Computed values

## tetragonal AgCuCdSiTe4 (space group #82)
SevenNet-l3i5 (machine-learned potential) results
lowest optical phonon at the zone centre (negative if imaginary): 34.51 cm⁻¹

## rhombohedral ordered MgSe0.5Te0.5 (space group #166)
PBEsol results
hole mass (harmonic mean over directions): 0.297 m_e
shear modulus (Hill average): 37.43 GPa
Young's modulus (Hill average): 92.15 GPa
elastic constant C11: 106.2 GPa
elastic constant C12: 31.93 GPa

## Ba2ScVO6 (space group Fm-3m)
PET-OMAD-S (machine-learned potential) results
longitudinal speed of sound in a polycrystal: 6.888 km/s
transverse speed of sound in a polycrystal: 4.014 km/s
elastic Debye temperature: 566.6 K

## rhombohedral Sr2Y (space group #166)
AM05 results
density of states within about 0.2 eV of the Fermi level: 1.999 states/eV per atom
mean Fermi velocity: 1.552 10⁵ m/s